Calculated properties

* (Li, Hf) co-doped layered hexagonal GaN with 2.08% Li and 4.17% Hf on the cation sites, layers held flat, cell and ions relaxed to zero stress, single Ga₄₅Hf₂LiN₄₈ SQS cell: r2SCAN+rVV10 volume per cation 22.42 Å³, c/a lattice parameter ratio 1.415
* orthorhombic (oIII, Pca2_1) Hf₀.₅Zr₀.₅O₂ with 1.56% of its oxygen sites left vacant without charge compensation, (001) thin film, in-plane biaxial strain 0%, one Hf₁₆Zr₁₆O₆₃ quasirandom supercell, homogeneous ferroelectric switching along the polar/spacer layer-exchange path: r2SCAN+rVV10 V‡ per cation site 33.55 Å³, calculated E_gap (at the transition state) 1.67 eV
* polar orthorhombic (Pca21) HfO2 with Lu on 6.25% of the cation sites and compensating vacancies on 1.56% of the O sites, (111) film at -2% biaxial strain, one quasi-random Hf30Lu2O63 cell, uniform polarization reversal with the polar and spacer layers swapping roles: r2SCAN+rVV10 V‡ per cation site 32.89 Å³, calculated E_gap (at the transition state) 4.22 eV
* wurtzite-structure GaN containing 8.33 at.% calcium and 8.33 at.% silicon relative to total cations, Ga₄₀Ca₄Si₄N₄₈ SQS (one configuration), (0001) film strained biaxially by +2%, homogeneous +P to -P or reverse switching through the layered hexagonal structure: r2SCAN+rVV10 V‡ per cation site 22.20 Å³, c/a ratio at the saddle point 1.473, calculated E_gap (at the transition state) 1.91 eV
* polar orthorhombic (Pca21) ZrO2 with Mg on 6.25% of the cation sites and compensating vacancies on 3.12% of the O sites, (001) film at 0% biaxial strain, one quasi-random Zr30Mg2O62 cell, uniform polarization reversal with oxygen crossing the cation planes, through Pbcm: r2SCAN+rVV10 (remark: the polar phase is strongly distorted; includes an atom's hop to another site) V‡ per cation site 33.30 Å³, calculated E_gap (at the transition state) 3.82 eV
* antipolar orthorhombic (Pbca) HfO2 with N on 3.12% of the anion sites and H on 3.12% of the anion sites, σ = 0, Hf₃₂O₆₀N₂H₂ supercell: r2SCAN+rVV10 volume per cation 32.96 Å³
* Ba-doped polar orthorhombic Hf₀.₅Zr₀.₅O₂ (Pca2₁) with Ba on 3.12% of cation sites and charge-compensating vacancies on 1.56% of O sites, in-plane cell vectors of the polar phase's (001) plane scaled by -2% biaxial strain, own orientation of lowest energy, one special quasi-random Zr₁₆Hf₁₅BaO₆₃ cell: r2SCAN+rVV10 volume per cation 33.76 Å³, in-plane film stress, averaged over the two in-plane directions (tensile > 0) -0.6 GPa
* layered hexagonal (held flat) AlN with P on 8.33% of the anion sites, stress-free, Al48P4N44 cell: r2SCAN+rVV10 volume per cation 20.92 Å³, c/a lattice parameter ratio 1.303
* cadmium-doped zinc blende ZnS, 33.3 at.% on the cation sublattice, cell and ions relaxed to zero stress, single Zn₃₂Cd₁₆S₄₈ SQS cell: r2SCAN+rVV10 volume per cation 42.16 Å³
* (Be, Si)-codoped GaN in the rocksalt structure (8.33% and 8.33% of cation sites, respectively), cell and ions relaxed to zero stress, single Ga₄₀Be₄Si₄N₄₈ SQS cell: r2SCAN+rVV10 volume per cation 18.24 Å³
* (Mg, Hf) co-doped layered hexagonal Al₀.₇₅Sc₀.₂₅N with 2.08% Mg and 2.08% Hf on the cation sites, layers held flat, cell and ions relaxed to zero stress, single Al₃₄Sc₁₂HfMgN₄₈ SQS cell: r2SCAN+rVV10 volume per cation 21.47 Å³, c/a lattice parameter ratio 1.254
* wurtzite-structure ZnS with 33.3% of its cation sites occupied by Mg, cell and ions relaxed to zero stress, single Zn₃₂Mg₁₆S₄₈ SQS cell: r2SCAN+rVV10 volume per cation 40.77 Å³, c/a lattice parameter ratio 1.631, mean dimensionless internal parameter, u 0.3757